First-principles data

Q: What does PET-MAD-S 1.6+D3(BJ) (machine-learned potential) give for Ba$_2$ZnSb$_2$ (Ibam)?
A: The ΔE$_f$ is -1.10 eV/atom.